DFT results

## KTlIn2TeSe3 in P2_1, #4
r2SCAN+rVV10 results
volume: 29.2 Å³/atom

## NaAl2TaN4 in R-3m, #166
r²SCAN results
formation energy: -1.25 eV/atom

## Cu2In2TiS4 in P4_2/mcm, #132
r2SCAN+rVV10 results
formation energy: -0.72 eV/atom

## PtGe2S in P2_1/c, #14
r²SCAN results
density: 8.04 g/cm³
energy above competing phases: 157 meV/atom
cohesive energy: 4.45 eV/atom
states at Fermi level: 0.35 per eV per atom